DFT results

crystal & system & functional & remark & ΔEa,app (covered − clean), with gas-phase reference states [eV] \\
\hline
N2O* dissociation to N2* and O* on the Ru(0001) surface with 1.9 preadsorbed EtCp ligands per nm² & 1.59 nm² cell & optB88-vdW//rev-vdW-DF2 & the same calculation in rev-vdW-DF2 missed its lab check on clean surfaces' barriers; the barrier may be too high, as the path starts above the reactants' lowest state; the saddle has no imaginary mode on a rigid slab; the saddle is mainly another motion than the bond's breaking; the clean surface's value is doubtful; the clean surface's cell may differ in width & 0.10 \\
CH3OH* → CH2OH* + H* on Mo(110) already carrying 10.7 × 10¹⁴ F adatoms/cm² & 1.12 nm² cell & rev-vdW-DF2 & this method missed its lab check on clean surfaces' barriers; the layer has a lower arrangement that the search missed; the barrier may be too high, as the path starts above the reactants' lowest state; counts from the reactant's rearranged layer; the top may be too high, as its layer is in a higher form than the reactant's & 0.28 \\
the reaction Ir(EtCp)(chd)* → Ir(cyclo[C(CHCH3)CHCHCHCH])(chd)* + H* on Ir(111) precovered with 5.0 O per nm² & 1.61 nm² cell, chd: 1,3-cyclohexadiene & rev-vdW-DF2 & this method missed its lab check on clean surfaces' barriers & 0.01 \\
SiH4* → SiH3* + H* on Si-terminated C54-TiSi2(111) with 10.3 Cl/nm² preadsorbed & 1.36 nm² cell & optB88-vdW//rev-vdW-DF2 & the same calculation in rev-vdW-DF2 missed its lab check on clean surfaces' barriers; the layer has a lower arrangement that the search missed; the surface itself rearranges; counts from the reactant's rearranged layer; the top may be too high, as its layer is in a higher form than the reactant's; may include a further rebuilding of the surface; the clean surface's value is doubtful; it binds differently on the clean surface & 1.20 \\
reaction Rh(C2H4)2(Cp)* → Rh(C2H4)(Cp)* + C2H4* on Rh(111) precovered with 10.2 O per nm² & 1.57 nm² cell & rev-vdW-DF2 & this method missed its lab check on clean surfaces' barriers; it binds differently on the clean surface & -0.87 \\
the reaction SiH4* → SiH3* + H* on Si-terminated CoSi2(111) precovered with 16.1 Si per nm² & 1.12 nm² cell & RPBE//rev-vdW-DF2 & the clean surface's value is doubtful; it binds differently on the clean surface & 0.72 \\
reaction Ni(iPr-amd)2* → Ni(CH3CH(CH3)NC(CH3)NC(CH3)CH3)(iPr-amd)* + H* on Al/Ni-terminated NiAl(110) precovered with 21.9 Ni per nm² & 1.64 nm² cell, iPr-amd: N,N'-diisopropylacetamidinate & optB88-vdW//rev-vdW-DF2 & the same calculation in rev-vdW-DF2 missed its lab check on clean surfaces' barriers; the barrier may be far too high, as the path may not begin at the reactant's lowest pose; the surface itself rearranges; the clean surface was searched harder than the layer; it binds differently on the clean surface & -1.76 \\
Al(C2H5)3_ad → Al(C2H5)2_ad + C2H5_ad on CuAl2(001) (θ phase, Al-terminated, 2.2 preadsorbed acac/nm²) & 1.83 nm² cell, acac: acetylacetonate & RPBE//rev-vdW-DF2 & the layer has a lower arrangement that the search missed; the surface itself rearranges; the layer rearranges into a higher form than its reference, and a lower one may exist; only an estimate, as no saddle converged; it binds differently on the clean surface; the clean surface's cell may differ in width & 1.90 \\